Ga1 P1, manganese dopant on a gallium site, overall spin moment 4 μB when the defect charge is 0, 5 μB when it is -1 by DFT (r2SCAN) (remark: such energies were too low in their lab check) => vertical transition energy for radiative electron capture, initial charge state 0 1.47 eV, vertical optical ionization energy, electron to the conduction band, initial charge state -1 1.64 eV, E_em for hole capture at q = -1 (vertical, if radiative) 0.21 eV, vertical excitation energy from the VBM to the defect level, initial charge state 0 0.38 eV
C (Fd-3m), vacancy of C next to a vacancy of C, net spin 1 μB at charge -1 and 0 μB at charge -2 by HISS (remark: the spin is unsure; may be a broken-symmetry spin state; such values missed their lab check) => vertical transition energy for radiative electron capture, initial charge state -1 2.40 eV, vertical optical ionization energy, electron to the conduction band, initial charge state -2 2.60 eV, E_em for hole capture at q = -2 (vertical, if radiative) 3.41 eV, vertical excitation energy from the VBM to the defect level, initial charge state -1 3.62 eV
Hf1 O4 Zr1 (Pc), rhodium dopant on a hafnium site, overall spin moment 1 μB when the defect charge is 0, 0 μB when it is -1 by DFT (r2SCAN) (remark: such energies were too low in their lab check) => vertical transition energy for radiative electron capture, initial charge state 0 2.22 eV, vertical optical ionization energy, electron to the conduction band, initial charge state -1 3.86 eV
monoclinic Ga2O3, gallium monovacancy neighboring a hydrogen interstitial defect, Ga site in a shell of 4 O, mean radius 1.84 Å, charge states 0 and -1 with net moments of 2 μB and 1 μB respectively, the 0 state being metastable by HISS (remark: one charge is never the lowest (negative U); the spin is unsure; the host also self-traps holes; such values missed their lab check) => E_em for hole capture at q = -1 (vertical, if radiative) 0.23 eV, vertical excitation energy from the VBM to the defect level, initial charge state 0 3.20 eV